Simulation summary

Q: What does WC give for the O_N defect (site 4 of 7) in HfZr2Ti4N7 [R3m, #160] (x_O = 14.3%)?
A: The electronic density of states near the Fermi level (within about 0.4 eV) is 0.415 states/eV per atom.

Task: estimate the hybrid DFT (HSE06) result for a neutral Nb-on-Hf antisite (site 1 of 2) in Hf3Ta2NbC6 [P-1] (24-atom cell, from the pure elements) (remark: doubtful: it includes the strain energy of another functional's geometry).
Answer: defect formation energy 0.95 eV

Task: estimate the HSE12 result for a (10-10)-oriented film of BaRh2In (ca. 12 Å thick, in the ordered crystal's own setting, outermost Rh sites occupied by Cu).
Answer: work function Φ 3.22 eV

Q: What does DFT (PBEsol) give for the neutral Ir_Rh defect in Ti2Ir3Rh3 [P-6m2, #187] (24-atom supercell, referenced to the pure elements)?
A: The defect formation energy is -0.07 eV.

Task: estimate the EAM (force field) result for Ta4Mo5 [Fmmm, #69].
Answer: atomic volume 16.6 Å3/atom

Q: What does DFT (LDA) give for the UHg2(11-20) surface [P6/mmm, #191] (5.1 Å slab)?
A: The net magnetization is 1.14 Bohr magnetons per atom.

Task: estimate the r2SCAN+rVV10 result for the CaRu2GeAs(100) surface [I4mm, #107] (8.4 Å slab).
Answer: electronic density of states near the Fermi level (within about 0.2 eV) 0.695 states/eV per atom

Task: estimate the hybrid DFT (HSE06) result for the Ag_Pd defect in Ti2PdIn [P4/mmm, #123] (substitution level 1/8).
Answer: electronic density of states near the Fermi level (within about 0.4 eV) 0.852 states/eV per atom